Computed values

low-cristobalite SiO$_{2}$ (101) facet terminated by single silanols at 4.9/nm², adsorbed product of the step O-Hf(NEtMe)3* + AcOH → O-Hf(NEtMe)2(OAc)* + HNEtMe (earlier: Hf(NEtMe)4 binds at O-H and loses NEtMe as HNEtMe), adsorbed at an areal density of 0.61/nm²
functional: r²SCAN on r²SCAN+rVV10 geometries
remark: the product may have lower forms
adsorbate-induced VL shift vs. the surface before adsorption: -0.29 eV

clean m-HfO$_{2}$(-111), reacted SiMeCl3 (split into CH3Cl2Si (on Hf and O) and Cl (on Hf)), adsorbed at an areal density of 0.76/nm²
functional: r²SCAN on r²SCAN+rVV10 geometries
remark: other products may be lower
adsorbate-induced VL shift vs. the surface before adsorption: -0.33 eV

hydroxylated α-Al$_{2}$O$_{3}$(0001) substrate with 5.1 × 10¹⁴ terminal and 5.1 × 10¹⁴ bridging OH groups per cm², intact adsorbed pyridine, adsorbed at an areal density of 0.73/nm²
functional: r²SCAN on r²SCAN+rVV10 geometries
remark: a bond of the surface opens
adsorbate-induced VL shift vs. the surface before adsorption: -1.28 eV